DFT results

We ran GGA-PBEsol on rhombohedral Ca3SiO5 (+1% uniaxial deformation along [0001]) and found that its energy relative to the unstrained cell is 0.590 meV/atom and its uniaxial stress, positive in tension is 1.400 GPa.
When GaAl2P3 (Imm2) (-2% uniaxial strain along [100]) is calculated with GFN1-xTB (tight binding), the energy relative to the unstrained cell is 2.850 meV/atom and the uniaxial stress, positive in tension is -2.150 GPa.
When Bi2 O2 Se1 (I4/mmm) (-0.5% uniaxial deformation along [100]) is calculated with GGA-PBEsol, the energy relative to the unstrained cell is 0.173 meV/atom and the uniaxial stress, positive in tension is -0.609 GPa.
We ran CHGNet 0.3.0 (machine-learned potential) on brookite TiO2 (sheared by +2.25% between the [100] and [001] axes) and found that its energy relative to the unstrained cell is 1.098 meV/atom and its shear stress is 1.421 GPa.
We ran PBEsol+D3(BJ) on spinel CdIn2O4 (Fd-3m) (ε_biax = +2.4% in the (111) plane) and found that its energy relative to the unstrained cell is 11.21 meV/atom and its mean in-plane stress, positive in tension is 5.186 GPa.
When P1 Sc4 Se3 (Pm-3m) (ε_biax = -1% in the (111) plane) is calculated with HSE03, the energy relative to the unstrained cell is 1.777 meV/atom and the mean in-plane stress, positive in tension is -1.440 GPa.
We ran optB88-vdW on CN (Pnnm) (+1% uniaxial strain along [010], other dimensions held) and found that its energy relative to the unstrained cell is 0.876 meV/atom and its uniaxial stress, positive in tension is 4.982 GPa.
We ran GGA-PBEsol on ordered MgSe0.5Te0.5 (I-42d) (ε_biax = +1.2% in the (001) plane) and found that its energy relative to the unstrained cell is 0.920 meV/atom and its mean in-plane stress, positive in tension is 0.410 GPa.
We ran MACE-MPA-0 (machine-learned potential) on the sodium bismuth hafnium oxide NaBiHf2O6 (R3) (+2% uniaxial deformation along [11-20]) and found that its energy relative to the unstrained cell is 3.100 meV/atom and its uniaxial stress, positive in tension is 3.609 GPa.
We ran vdW-DF2 on ZrS2 (R-3m) (+3% biaxial strain in the (0001) plane) and found that its energy relative to the unstrained cell is 18.83 meV/atom and its mean in-plane stress, positive in tension is 3.798 GPa.
We ran GGA-PBEsol on ordered In0.25Al0.75As (P-43m) (+0.8% uniaxial deformation along [001]) and found that its energy relative to the unstrained cell is 0.305 meV/atom and its uniaxial stress, positive in tension is 0.525 GPa.
We ran optPBE-vdW on fergusonite LuTaO4 (C2/c) (-1.5% uniaxial deformation along [001]) and found that its energy relative to the unstrained cell is 2.415 meV/atom and its uniaxial stress, positive in tension is -4.024 GPa.
We ran r²SCAN on the zinc cadmium tin oxide ZnCdSn3O8 (Cm) (+1.5% uniaxial deformation along [010]) and found that its energy relative to the unstrained cell is 2.159 meV/atom and its uniaxial stress, positive in tension is 3.529 GPa.
When In3Al2AsSb4 (R3m) (-1% biaxial strain in the (10-10) plane) is calculated with SevenNet-0 (machine-learned potential), the energy relative to the unstrained cell is 1.257 meV/atom and the mean in-plane stress, positive in tension is -0.622 GPa.
When Si2N2O (Cmc21) (+1.6% biaxial strain in the (100) plane, other dimensions held) is calculated with r2SCAN+D3(BJ)-ATM, the energy relative to the unstrained cell is 6.093 meV/atom and the mean in-plane stress, positive in tension is 5.198 GPa.
We ran GGA-PBEsol on HfSc3Ta4Ga4 (I4mm) (-4.5% uniaxial strain along [100]) (remark: doubtful) and found that its energy relative to the unstrained cell is 33.07 meV/atom.